Simulation summary

Within DFT-PBEsol, the (110) surface of cubic cesium iodide (CsI) in Fm3̄m (film 5.4 angstroms in thickness) is found to have a ⟨d_NN⟩ of 3.647 angstrom, a height difference between the highest and lowest nuclei in the film of 2.562 angstrom and a min. internuclear distance of 3.647 angstrom.

the B2 BeCo (110) surface (film 3.6 angstroms in thickness) was studied in DFT-PBEsol, where its ⟨d_NN⟩ equals 2.249 angstrom, its height difference between the highest and lowest nuclei in the film equals 2.243 angstrom and its min. internuclear distance equals 2.249 angstrom.

Within PBE+D3(BJ), a two-dimensional structure of monoclinic tin molybdenum sulfide (SnMoS₄) in Cm (1-layer) is found to have a ⟨d_NN⟩ of 2.453 angstrom, a distance between the outermost atomic planes of 3.137 angstrom, a unit-cell edge length a of 3.294 angstrom and a b-axis length of 6.231 angstrom.

A (110) slab of Ca-Au-Cd compound CaAu₂Cd (t ≈ 7 Å, outermost Ca atoms replaced with Ag) was studied in DFT-PBEsol, where its ⟨d_NN⟩ equals 2.827 angstrom, its distance between the outermost atomic planes equals 4.571 angstrom and its substituent–host nearest-neighbor distance in the film equals 2.791 angstrom.

Within DFT (r2SCAN), the (100) surface of IrPtGeSi in Pmn21 (5.4 Å film) is found to have a ⟨d_NN⟩ of 2.389 angstrom, a height difference between the highest and lowest nuclei in the film of 3.817 angstrom and a min. internuclear distance of 2.312 angstrom.

Within DFT-PBE, the (110) surface of Ba2CaOsO6 in Fm-3m (9.0 Å film) is found to have a ⟨d_NN⟩ of 2.141 angstrom, a height difference between the highest and lowest nuclei in the film of 8.379 angstrom and a min. internuclear distance of 1.805 angstrom.

The (010) surface of CeSi in Pnma (5.8 Å film) was studied in DFT-PBEsol, where its ⟨d_NN⟩ equals 2.699 angstrom, its height difference between the highest and lowest nuclei in the film equals 3.925 angstrom and its min. internuclear distance equals 2.386 angstrom.

Within DFT-PBE, the (100) surface of orthorhombic palladium nickel germanide (PdNiGe₂) in Pmn2₁ (film 7.1 angstroms in thickness) is found to have a ⟨d_NN⟩ of 2.390 angstrom, a height difference between the highest and lowest nuclei in the film of 5.174 angstrom and a min. internuclear distance of 2.310 angstrom.

Within DFT (r2SCAN), the Al (001) surface (film 22.1 angstroms in thickness) is found to have a ⟨d_NN⟩ of 2.815 angstrom, a height difference between the highest and lowest nuclei in the film of 19.92 angstrom and a min. internuclear distance of 2.805 angstrom.

The (001) surface of rock-salt SnTe in Fm-3m (9.4 Å film) was studied in DFT-PBEsol, where its ⟨d_NN⟩ equals 3.037 angstrom, its height difference between the highest and lowest nuclei in the film equals 6.105 angstrom and its min. internuclear distance equals 3.022 angstrom.

Within DFT-PBE, a (010) slab of zirconium titanium silicide (ZrTiSi₂) (slab thickness of about 14 Å, indexed in the ordered cell, Zr atoms nearest the surface replaced with Ta) is found to have a ⟨d_NN⟩ of 2.518 angstrom, a distance between the outermost atomic planes of 11.33 angstrom and a substituent–host nearest-neighbor distance in the film of 2.517 angstrom.

Within DFT-PBEsol, the orthorhombic Ta₂AsP (010) surface in Imm2 (film 8.5 angstroms in thickness) is found to have a ⟨d_NN⟩ of 2.515 angstrom, a height difference between the highest and lowest nuclei in the film of 7.071 angstrom and a min. internuclear distance of 2.446 angstrom.